an O vacancy with 2 N in place of 2 O beside it near the interface of amorphous Al2O3 on amorphous InGaZnO4 (0.7 Å into the amorphous InGaZnO4 from interface 2) was studied in HSE06 (remark: one site in one model; one charge is only metastable; the glass itself may hold the carrier; the defect moves or rebonds away from this site; includes a wider rearrangement of the stack; this method missed its lab check), where its transition level above valence band of amorphous InGaZnO4 (0/-2) equals 3.15 eV.